Calculated properties

When a neutral Pd vacancy in Hf3Pd4Ge2Si2 (C2/m) (33-atom cell, from the pure elements) is calculated with r2SCAN, the defect formation energy is 1.86 eV.
When a neutral Se(S) center in monoclinic La4IrSe2S (P2/m) (32-site supercell, all Δμ = 0 relative to the elemental phases) is calculated with PBEsol, the defect formation energy is 0.46 eV.
When a neutral N vacancy in SrCaNI (P63mc) (32-atom cell, from the pure elements) is calculated with PET-OMat-S+D3(BJ) (machine-learned potential), the defect formation energy is 3.17 eV.
We ran HSE06 on a neutral Se(S) center (site 2 of 4) in a sheet of Hf5S8Se2 (30-site supercell, all Δμ = 0 relative to the elemental phases) (remark: doubtful: it includes the strain energy of another functional's geometry) and found that its defect formation energy is 0.31 eV.
When a neutral Se vacancy (site 1 of 3) in Y6BiSe5 (C2/m) (36-atom cell, from the pure elements) is calculated with r2SCAN+SOC (remark: doubtful: it includes the strain energy of another functional's geometry), the defect formation energy is 4.22 eV.
We ran HSE06 on a neutral Zn-on-Se antisite (site 1 of 3) in Cd2Zn4S3Se3 (P3m1) (48-atom cell, from the pure elements) (remark: doubtful: it includes the strain energy of another functional's geometry) and found that its defect formation energy is 4.96 eV.
When a neutral O(i) center in cubic Ti6PtIn (Pm-3) (32-site supercell, all Δμ = 0 relative to the elemental phases) is calculated with r2SCAN+D3(BJ)-ATM (remark: doubtful: it includes the strain energy of another functional's geometry), the defect formation energy is -4.46 eV.
We ran r2SCAN on a neutral V(S) center in tetragonal calcium sulphate (I41/a) (24-site supercell, all Δμ = 0 relative to the elemental phases) and found that its defect formation energy is 9.72 eV.
We ran r2SCAN on a neutral O vacancy (site 10 of 10) in TaNb3O10 (P1) (28-atom cell, from the pure elements) and found that its defect formation energy is 5.66 eV.
We ran PBEsol on a neutral Al(i) center in rhombohedral GaAl6PAs6 (R3m) (42-site supercell, all Δμ = 0 relative to the elemental phases) and found that its defect formation energy is 2.64 eV.
We ran r2SCAN on a neutral V(In) center in tetragonal Sc2InN3 (P4/mmm) (48-site supercell, all Δμ = 0 relative to the elemental phases) and found that its defect formation energy is 4.92 eV.
We ran BEEF-vdW on a neutral V(Cu) center (next to 8 Cu and 2 W) in monoclinic WCu4 (Pm) (copper-rich, 30 atoms/cell) (remark: doubtful: it includes the strain energy of another functional's geometry) and found that its defect formation energy is -0.27 eV.
When a neutral S vacancy (site 3 of 4) in Zn8S4Se3Te (P3m1) (48-atom cell, from the pure elements) is calculated with optB88-vdW (remark: doubtful: it includes the strain energy of another functional's geometry), the defect formation energy is 4.04 eV.
We ran HSE06 on a neutral Ag(Ga) center (site 2 of 3) in tetragonal Mg2AgGa8 (P4/mmm) (33-site supercell, all Δμ = 0 relative to the elemental phases) (remark: doubtful: it includes the strain energy of another functional's geometry) and found that its defect formation energy is -0.15 eV.
We ran r2SCAN+rVV10 on a neutral Al(Ti) center in trigonal Ti6Al2N (P-3m1) (27-site supercell, all Δμ = 0 relative to the elemental phases) and found that its defect formation energy is 0.32 eV.
We ran PBEsol on a neutral V(Cs) center in cubic Cs2SnHgBr6 (Fm-3m) (40-site supercell, all Δμ = 0 relative to the elemental phases) (remark: doubtful) and found that its defect formation energy is 3.35 eV.